Computed values

| Crystal | Symmetry | Theory | Remark | Result |
|---|---|---|---|---|
| intermetallic Ag4Au3Zn | Immm, #71 | r2SCAN meta-GGA | - | L* 95; CIE a* -3; CIELAB b* 17; CIE 1976 a,b chroma 17 |
| potassium sodium silver hydride (K3NaAg2H6) | P-3m1, #164 | r²SCAN shifted to the HSE06 gap | - | ordinary index no at 589 nm (E ⊥ c) 1.86; refractive index nc at 589 nm 1.81 |
| CaFeIrC2 | Cm | r2SCAN meta-GGA | - | average volume per atom 13.5 Å3/atom |
| Sr6N3H2Br | P-3m1, #164 | r²SCAN with spin–orbit coupling | - | VB spin splitting 0.00 meV; k-linear spin-splitting coefficient of the valence band 0.00 eV Å; SOC-induced conduction-band spin splitting 0.00 meV; k-linear conduction-band spin-splitting coefficient 0.00 eV Å |
| cesium cerium sulfide (CsCeS2) | R-3m, #166 | r²SCAN+rVV10 | - | saturation magnetization 0.092 T |
| Ba2AgAu3In4 | P-4m2 | r2SCAN meta-GGA | - | mean Bader atomic volume of barium 27.7 Å3; mean Bader atomic volume of silver 24.6 Å3; mean Bader atomic volume of gold 30.1 Å3; mean Bader atomic volume of indium 23.4 Å3 |
| magnesium zirconium nitride (Mg2ZrN2) | P-3m1, #164 | r²SCAN+rVV10 | - | bulk modulus K 121 GPa |
| Na5Hf2F13 | C2/m | HSE06 hybrid DFT | - | calculated minimum direct band gap 9.04 eV; calculated fundamental gap including spin–orbit effects 9.02 eV; calculated lowest direct bandgap including spin-orbit interaction 9.04 eV |
| scandium americium tantalum oxide (ScAm2TaO6) | P21/c, #14 | r2SCAN meta-GGA | - | mean net atomic charge of Sc from Bader analysis 2.05 e; mean net atomic charge of Am from Bader analysis 1.66 e; mean net atomic charge of Ta from Bader analysis 2.87 e; mean net atomic charge of O from Bader analysis -1.37 e |
| Ca(NH3)2Br2 | C2/m | r²SCAN+rVV10 | - | ΔE_hull 0.0 meV/atom; cohesion energy 3.57 eV atom⁻¹; ρ_calc 2.31 g/cm^3 |
| calcium lanthanum nitride (CaLa2N2) | Immm, #71 | r2SCAN meta-GGA | - | total magnetic moment per atom 0.13 μB per atom |
| MoMnTeO6 | P21212, #18 | HSE06 hybrid DFT | - | largest sphere-integrated Mn moment magnitude 4.22 μB |
| palladium platinum germanide (PdPtGe) | P63mc, #186 | r2SCAN meta-GGA | - | calculated energy gap 0.00 eV |
| C11H16ClNO3 | P-1, #2 | HSE06 hybrid DFT | - | calculated minimum direct band gap 3.05 eV; calculated fundamental gap including spin–orbit effects 3.01 eV |
| lacunar spinel GaV4Se8 | F-43m | r2SCAN meta-GGA | - | electric field gradient Vzz at Ga 0.00 ×10²¹ V/m²; electric field gradient Vzz at V -0.41 ×10²¹ V/m²; asymmetry parameter η of the V EFG tensor 0.00; abs(CQ) for V 0.521 MHz; highest-frequency V NQR line 0.112 MHz |
| intermetallic SrAuAl2 | Cmcm, #63 | r2SCAN meta-GGA | metallic, and in good metals electrons carry most of the heat | B/G ratio 1.50; longitudinal wave velocity 4.18 km/s; S-wave velocity VS 2.48 km/s; Debye-averaged speed of sound 2.75 km/s; Debye temperature θD 288 K; κL,min 0.63 W/mK |